Calculated properties

According to HSE06 + spin-orbit coupling, electrons in Cu2MoS4 (P-42m) has a S at carrier concentration 1e+18 cm⁻³ and T = 600 K of -694 μV K⁻¹, a S at carrier concentration 1e+19 cm⁻³ and T = 600 K of -496 μV K⁻¹, a S at carrier concentration 1e+20 cm⁻³ and T = 600 K of -303 μV K⁻¹ and a S at carrier concentration 1e+21 cm⁻³ and T = 600 K of -137 μV K⁻¹.
At the HSE06 + spin-orbit coupling level, electrons in Fe2P-type Pt2Ge (P-62m) shows a S at carrier concentration 1e+18 cm⁻³ and T = 600 K of 5 μV K⁻¹, a S at carrier concentration 1e+19 cm⁻³ and T = 600 K of 5 μV K⁻¹, a S at carrier concentration 1e+20 cm⁻³ and T = 600 K of 5 μV K⁻¹ and a S at carrier concentration 1e+21 cm⁻³ and T = 600 K of 6 μV K⁻¹.
At the r²SCAN + spin-orbit coupling level, p-type carriers in trigonal As2Se3 (P-3m1) (remark: The undoped crystal's own electrons and holes change the coefficient by 10 μV/K or more up to 10¹⁸ per cm³ at 600 K and up to 10¹⁹ at 900 K, and the second set's often at heavier doping and lower temperature too. Those values, of which some even have their sign reversed, hang on the gap, and on giving electrons and holes the same relaxation time. r2SCAN usually makes a gap too narrow. HSE06 gives these bands a gap of 0.83 eV) shows a S at carrier concentration 1e+18 cm⁻³ and T = 600 K of 576 μV K⁻¹, a S at carrier concentration 1e+19 cm⁻³ and T = 600 K of 486 μV K⁻¹, a S at carrier concentration 1e+20 cm⁻³ and T = 600 K of 293 μV K⁻¹ and a S at carrier concentration 1e+21 cm⁻³ and T = 600 K of 122 μV K⁻¹.
At the HSE06 + spin-orbit coupling level, p-type carriers in microcline KAlSi3O8 (remark: The holes are so heavy that they may hop rather than move in bands, which the calculation assumes) shows a S at carrier concentration 1e+18 cm⁻³ and T = 600 K of 766 μV K⁻¹, a S at carrier concentration 1e+19 cm⁻³ and T = 600 K of 568 μV K⁻¹, a S at carrier concentration 1e+20 cm⁻³ and T = 600 K of 369 μV K⁻¹ and a S at carrier concentration 1e+21 cm⁻³ and T = 600 K of 167 μV K⁻¹.
At the HSE06 + spin-orbit coupling level, electrons in TlPO3 (P21/c) shows a S at carrier concentration 1e+18 cm⁻³ and T = 600 K of -576 μV K⁻¹, a S at carrier concentration 1e+19 cm⁻³ and T = 600 K of -378 μV K⁻¹, a S at carrier concentration 1e+20 cm⁻³ and T = 600 K of -187 μV K⁻¹ and a S at carrier concentration 1e+21 cm⁻³ and T = 600 K of -43 μV K⁻¹.
According to r²SCAN + spin-orbit coupling, holes in SrAg2SnS4 (I222) (remark: The undoped crystal's own electrons and holes change the coefficient by 10 μV/K or more up to 10¹⁸ per cm³ at 600 K and up to 10¹⁹ at 900 K, and the second set's often at heavier doping and lower temperature too. Those values hang on the gap, and on giving electrons and holes the same relaxation time. r2SCAN usually makes a gap too narrow. HSE06 gives these bands a gap of 1.11 eV) has a S at carrier concentration 1e+18 cm⁻³ and T = 600 K of 482 μV K⁻¹, a S at carrier concentration 1e+19 cm⁻³ and T = 600 K of 299 μV K⁻¹ and a S at carrier concentration 1e+20 cm⁻³ and T = 600 K of 126 μV K⁻¹.
At the HSE06 + spin-orbit coupling level, p-type carriers in triclinic AsOF3 (P1) shows a S at carrier concentration 1e+18 cm⁻³ and T = 600 K of 765 μV K⁻¹, a S at carrier concentration 1e+19 cm⁻³ and T = 600 K of 567 μV K⁻¹, a S at carrier concentration 1e+20 cm⁻³ and T = 600 K of 369 μV K⁻¹ and a S at carrier concentration 1e+21 cm⁻³ and T = 600 K of 173 μV K⁻¹.
According to HSE06 + spin-orbit coupling, p-type carriers in cubic MgGeF6 (Fm-3m) has a S at carrier concentration 1e+18 cm⁻³ and T = 600 K of 865 μV K⁻¹, a S at carrier concentration 1e+19 cm⁻³ and T = 600 K of 666 μV K⁻¹, a S at carrier concentration 1e+20 cm⁻³ and T = 600 K of 468 μV K⁻¹ and a S at carrier concentration 1e+21 cm⁻³ and T = 600 K of 269 μV K⁻¹.
According to r²SCAN + spin-orbit coupling, electrons in LiLa2TaO6 (P21/c) has a S at carrier concentration 1e+18 cm⁻³ and T = 600 K of -750 μV K⁻¹, a S at carrier concentration 1e+19 cm⁻³ and T = 600 K of -552 μV K⁻¹, a S at carrier concentration 1e+20 cm⁻³ and T = 600 K of -354 μV K⁻¹ and a S at carrier concentration 1e+21 cm⁻³ and T = 600 K of -164 μV K⁻¹.
At the HSE06 + spin-orbit coupling level, p-type carriers in hexagonal LuAuSi (P-6m2) shows a S at carrier concentration 1e+18 cm⁻³ and T = 600 K of -15 μV K⁻¹, a S at carrier concentration 1e+19 cm⁻³ and T = 600 K of -15 μV K⁻¹, a S at carrier concentration 1e+20 cm⁻³ and T = 600 K of -12 μV K⁻¹ and a S at carrier concentration 1e+21 cm⁻³ and T = 600 K of 6 μV K⁻¹.
At the HSE06 + spin-orbit coupling level, electrons in alpha-ZnP2O6 (C2/c) shows a S at carrier concentration 1e+18 cm⁻³ and T = 600 K of -486 μV K⁻¹, a S at carrier concentration 1e+19 cm⁻³ and T = 600 K of -290 μV K⁻¹ and a S at carrier concentration 1e+20 cm⁻³ and T = 600 K of -118 μV K⁻¹.
At the r²SCAN + spin-orbit coupling level, free carriers (electrons) in rhombohedral La6UO12 (R-3) (remark: The electrons are so heavy that they may hop rather than move in bands, which the calculation assumes) shows a S at carrier concentration 1e+18 cm⁻³ and T = 600 K of -751 μV K⁻¹, a S at carrier concentration 1e+19 cm⁻³ and T = 600 K of -552 μV K⁻¹, a S at carrier concentration 1e+20 cm⁻³ and T = 600 K of -352 μV K⁻¹ and a S at carrier concentration 1e+21 cm⁻³ and T = 600 K of -141 μV K⁻¹.
At the HSE06 + spin-orbit coupling level, electrons in NaBa3TaO6 (R-3c) shows a S at carrier concentration 1e+18 cm⁻³ and T = 600 K of -678 μV K⁻¹, a S at carrier concentration 1e+19 cm⁻³ and T = 600 K of -480 μV K⁻¹, a S at carrier concentration 1e+20 cm⁻³ and T = 600 K of -284 μV K⁻¹ and a S at carrier concentration 1e+21 cm⁻³ and T = 600 K of -101 μV K⁻¹.
At the r²SCAN + spin-orbit coupling level, electrons in YAuTe2 (Amm2) (remark: The undoped crystal's own electrons and holes change the coefficient by 10 μV/K or more up to 10²¹ per cm³ at 300 K, up to 10²¹ at 600 K and up to 10²¹ at 900 K, and the second set's often at heavier doping and lower temperature too. Those values hang on the overlap, and on giving electrons and holes the same relaxation time. r2SCAN can close a real gap. HSE06 gives these bands no gap) shows a S at carrier concentration 1e+18 cm⁻³ and T = 600 K of -3 μV K⁻¹, a S at carrier concentration 1e+19 cm⁻³ and T = 600 K of -2 μV K⁻¹, a S at carrier concentration 1e+20 cm⁻³ and T = 600 K of -2 μV K⁻¹ and a S at carrier concentration 1e+21 cm⁻³ and T = 600 K of -1 μV K⁻¹.
At the r²SCAN + spin-orbit coupling level, p-type carriers in monoclinic InAsTe3 (P2_1/m) (remark: The undoped crystal's own electrons and holes change the coefficient by 10 μV/K or more up to 10²⁰ per cm³ at 300 K, up to 10²¹ at 600 K and up to 10²¹ at 900 K, and the second set's often at heavier doping and lower temperature too. Those values, of which some even have their sign reversed, hang on the overlap, and on giving electrons and holes the same relaxation time. r2SCAN can close a real gap. HSE06 gives these bands a gap of 0.09 eV) shows a S at carrier concentration 1e+18 cm⁻³ and T = 600 K of -30 μV K⁻¹, a S at carrier concentration 1e+19 cm⁻³ and T = 600 K of -20 μV K⁻¹, a S at carrier concentration 1e+20 cm⁻³ and T = 600 K of 63 μV K⁻¹ and a S at carrier concentration 1e+21 cm⁻³ and T = 600 K of 110 μV K⁻¹.
At the HSE06 + spin-orbit coupling level, electrons in C18H24CdN10O6 (P-1) (remark: The electrons are so heavy that they may hop rather than move in bands, which the calculation assumes) shows a S at carrier concentration 1e+18 cm⁻³ and T = 600 K of -766 μV K⁻¹, a S at carrier concentration 1e+19 cm⁻³ and T = 600 K of -568 μV K⁻¹, a S at carrier concentration 1e+20 cm⁻³ and T = 600 K of -369 μV K⁻¹ and a S at carrier concentration 1e+21 cm⁻³ and T = 600 K of -163 μV K⁻¹.